We ran RPBE//r²SCAN+rVV10 on the reaction SiH4(g) + Cl* → H* + SiH3Cl(g) (exchange with a surface group; the two bonds swap partners) at a surface Si atom on Cl/Si(001)-(2×1) with ε∥ = −1.5% (2.29 nm² cell) (remark: not checked against measurements) and found that its energy of adsorption before reaction, with negative values for bound states is 0.06 eV, its E(separated products) − E(separated reactants) is -0.22 eV and its reaction energy ΔE, separated reactants → adsorbed products (before desorption) is 0.94 eV.
When antipolar orthorhombic HfO2 (space group Pbca) in which gadolinium and cerium substitute for 6.25% and 3.12% of the cations, respectively, and 1.56% of the oxygen sites are left empty to compensate (stress-free, one quasi-random Hf29Gd2CeO63 cell) is calculated with r²SCAN+rVV10, the average effective coordination number of O is 3.4 and the d_mean(O), bond length is 2.139 Å.
When cyclo[CH2CH2CH2CH2CH2CH]* on Al-terminated RuAl(100) is calculated with RPBE//rev-vdW-DF2 (remark: the same calculation in rev-vdW-DF2 missed its lab check), the formation energy referenced to gas-phase CH4 and H2 is 5.26 eV.
We ran ωB97X-D3(BJ) on the transition state of the gas-phase ligand exchange RhCp(CO)2 + AlH3 → RhH(CO)2 + AlH2Cp (singlet path) and found that its imaginary frequency ν‡ (absolute value) is 119 cm-1, its Rh–Al distance for the extra bond between the two reactants is 2.34 Å, its Mayer bond order for the additional inter-reactant Rh-Al bond is 0.75 and its Hirshfeld charge of the first reactant fragment is 0.05 e.
When the aqueous conversion of [Sr(C3H2O4)(H2O)6] (square antiprismatic, singlet, ligand bound by 2 carboxyl O) to [Sr(C3H2O4)(H2O)6] (capped trigonal prismatic, singlet, ligand bound by 1 carboxyl O) (ligand, in any protonation state: malonate) is calculated with ωB97M-V/SMD//B3LYP-D4 with no outer waters (remark: not checked against measurements), the standard Gibbs free energy change at 25 °C is 9.1 kJ/mol.
When the gas-phase formation of Nb(SiH3)(CH3)3Cl and HCl from Nb(CH3)3Cl2 and SiH4 by silylation is calculated with ωB97X-D3(BJ), the Nb-Si bond length in the first product (bond formed by the reaction) is 2.56 Å, the Mayer bond order of the new Nb-Si bond in the first product is 0.96, the Hirshfeld charge q(Nb) in the first product is 0.69 e, the length of the newly formed H–Cl bond in the second product is 1.28 Å and the H-Cl Mayer BO (bond formed, product 2) is 0.99.
We ran r²SCAN + T-matrix and Boltzmann transport on H on As's site in zinc-blende AlAs (F-43m) (neutral, H relaxed off the site, like an interstitial beside a vacancy) (remark: this method missed its lab check) and found that its threshold defect concentration (10% decrease in lattice thermal conductivity κ_lat, 300 K) is 1.9e+18 cm^-3 and its threshold defect concentration (50% decrease in lattice thermal conductivity κ_lat, 300 K) is 2.5e+19 cm^-3.
When a surface Ti atom (bonded to 5 N, and to Ru of the adsorbate; 0.1 Å above the adsorbate-free surface's top heavy atom) beside the adsorbed product of the step Ru(dmbd)(CO)3 → Ru(dmbd)(CO)2* + CO* (dmbd = 2,3-dimethylbutadiene) on clean TiN(100) slab (coverage 0.86 per nm²) is calculated with r²SCAN ΔSCF on r²SCAN+rVV10 geometries (remark: its lab check passed, but had no case like this; its calibration, in a metal, may not carry over; the product may have lower forms), the BE(Ti 2p3/2) relative to the Fermi edge with single-line experimental calibration is 455.15 eV.
When an O atom (bonded to 2 In and 2 Zn; 2.64 Å from the defect) at an O vacancy holding one H (charge +1; as H on metal; the missing O was bonded to 2 In, 1 Ga and 1 Zn; nearest metals In at 2.1 Å, Zn at 2.2 Å, In at 2.2 Å, Ga at 2.5 Å and Zn at 3.0 Å) in amorphous oxide with a metal composition of In:Ga:Zn = 2:1:1 is calculated with LAK on r²SCAN geometries (remark: such values missed their lab check; a learned potential made the glass), the ¹⁷O quadrupolar coupling constant C_Q is -1.26 MHz.
We ran rev-vdW-DF2//r²SCAN+rVV10 on the reaction H* → H(g) (desorption of a radical) at a surface N atom on H-terminated GaN(000-1) (H on three top atoms in four, 1.05 nm² cell) (remark: not checked against measurements) and found that its desorption energy, ΔE_des is 4.81 eV.
We ran ωB97X-D3(BJ) on gaseous WOCl4(NCMe)⁻ (doublet, in loosely held pieces, anion of: (acetonitrile)tetrachlorooxotungsten) and found that its q_Hirshfeld(W) is 0.50 e, its q_Hirshfeld(O) is -0.30 e, its net charge on each Cl atom from Hirshfeld population analysis is -0.27 e, its unpaired spin population on tungsten from Hirshfeld analysis is 0.81, its unpaired spin population on oxygen from Hirshfeld analysis is -0.03 and its Hirshfeld Nα − Nβ for each Cl atom is 0.05.
When the reaction N-H* + Hf(NEtMe)4 → N-Hf(NEtMe)3* + HNEtMe (Hf(NEtMe)4 = tetrakis(ethylmethylamido)hafnium) on amorphous Si2N2O surface terminated with 1.7 NH2, 3.4 OH and 3.4 NH groups per nm² (1.18 nm² cell) is calculated with HSE06-D3(BJ)//r²SCAN+rVV10 (remark: not checked against measurements; its edge-sharing tetrahedra may be unusually reactive; one patch of a glass that a learned potential made; the gaseous product is hardly bound there; the slab has a lower form), the reaction energy to the adsorbed products, relative to the separated reactants is -1.11 eV.
When tetrakis(ethylmethylamido)hafnium adsorbed on a full inhibitor layer of butanal (bound by butanal → C4H8O*; 0.9 per nm²) on a-Si3N4 with 4.3 NH2/nm² and 4.3 NH/nm² (1.16 nm² cell) is calculated with transition-state theory on optB88-vdW//r²SCAN+rVV10 (remark: not checked against measurements; crowded by its periodic images; one patch of a glass that a learned potential made; the slab has a lower form; with estimated vibrations), the Arrhenius desorption activation energy of the intact molecule at 250 °C is 1.56 eV, the log10 of the rate constant for non-dissociative desorption in s⁻¹ at 150 °C is 1.8, the log10 of the rate constant for non-dissociative desorption in s⁻¹ at 250 °C is 5.4 and the log10 of the rate constant for non-dissociative desorption in s⁻¹ at 350 °C is 7.8.
When tetrakis(tert-butoxo)hafnium adsorbed on a full inhibitor layer of pyridine (bound by pyridine → C5H4N* + ½ H2; 4.7 per nm²) on Cu (111), bare (1.48 nm² cell, gas at 10 Pa) is calculated with transition-state theory on r²SCAN+rVV10 (remark: not checked against measurements; with estimated vibrations), the log10(θ) at adsorption-desorption equilibrium for the intact molecule, 250 °C, reactions ignored is -9.4.
We ran RPBE//rev-vdW-DF2 on the splitting of Al(CH3)2ClI* into Al(CH3)ClI* and CH3* on the Al3Ti(110) surface with aluminum as the outermost layer (remark: further bonds break past the saddle) and found that its barrier height from the adsorbed reactant to the transition state is 0.99 eV.
When one zinc atom incorporated on the molybdenum sublattice of tetragonal MoSi2 at 1.1 Å below the silicon-terminated (112) face (Zn relaxes off the site) is calculated with rev-vdW-DF2 (remark: this method missed its lab check on pure metals; metastable, as a structure with a displaced host atom lies lower), the formation energy of substitutional Zn on the Mo site (referenced to the elemental solids) is 2.66 eV and the segregation energy relative to the equivalent site 5.0 Å below the surface (negative if this site is favored) is -0.66 eV.
We ran RPBE on a 5-atom Al cluster on Ru(0001), with a quarter layer of O in hcp hollows (2×2) (unreacted with the surface) (remark: the same calculation in r2SCAN+rVV10 missed its lab check; a larger cell may hold a lower, longer shape; rests on an intact structure that is metastable against reacting with the surface) and found that its energy of the heaped or upright form less the flat-lying form is 0.80 eV.
We ran optB88-vdW//rev-vdW-DF2 on Ni(Me-amd)2 adsorbed on Ni(111) (Me-amd: N,N'-dimethylacetamidinate) (remark: the same calculation in rev-vdW-DF2 missed its lab check) and found that its Ead (negative = bound) is -3.37 eV and its ΔEf [Ni(s), CH4(g), NH3(g), H2(g) reference] is 6.84 eV.
When the gas-phase reaction SnH3(NCO) → SnH2 + HNCO is calculated with CCSD(T)//PBE0-D3(BJ) (remark: not checked against measurements), the single-step enthalpy barrier at 298 K is 216.1 kJ/mol.
We ran ωB97M-V/SMD//B3LYP-D4 with no outer waters on the dication [Hg(NH3)2(H2O)3]²⁺ in water (trigonal bipyramidal, singlet) and found that its IAO charge on Hg is 1.39 e, its average IAO charge per NH3 ligand is 0.27 e, its average intrinsic atomic orbital (IAO) charge per coordinated water molecule is 0.02 e and its most positive IAO partial charge among the hydrogen atoms is 0.422 e.
When Zn substituting for one Mo atom 0.7 Å beneath the stepped Mo(321) surface is calculated with rev-vdW-DF2 (remark: this method missed its lab check on pure metals), the formation energy of substitutional Zn on the Mo site (referenced to the elemental solids) is -0.48 eV and the segregation energy relative to the equivalent site 4.0 Å below the surface (negative if this site is favored) is -1.02 eV.
We ran ωB97M-V//ωB97X-D3(BJ) on the gas-phase dissociative electron attachment e⁻ + HfCp2(OH) → HfCp(OH)⁻ + Cp (remark: not checked against measurements) and found that its Eth (thermochemical, 0 K) is 4.14 eV.
When the fourth transition state in the aqueous cleavage of the Si-N bond of Si(NH2)3-NHCH3 (a cluster model of SiCN) by HF with H3O⁺ (3 further explicit waters, etchant at 1 mol/L, its parts already together, associative path; at this point: Si-F forms) is calculated with ωB97M-V/SMD//B3LYP-D4, the Si(central)–N(leaving) Wiberg index is 0.51, the IAO atomic charge at the Si centre is 1.73 e, the partial charge on the leaving nitrogen from intrinsic atomic orbital analysis is -0.63 e and the Wiberg bond index of the forming Si–F bond is 0.15.
When a free pair of neutral fluorine and strontium atoms (lowest electronic state found, spin-unrestricted) is calculated with scalar-relativistic r²SCAN, the expectation value of the S² operator with the atoms 0.15 Å apart is 0.75, the expectation value of the S² operator with the atoms 0.2 Å apart is 0.75, the expectation value of the S² operator with the atoms 0.25 Å apart is 3.75, the expectation value of the S² operator with the atoms 0.3 Å apart is 3.75, the expectation value of the S² operator with the atoms 0.35 Å apart is 0.75 and the expectation value of the S² operator with the atoms 0.4 Å apart is 0.75.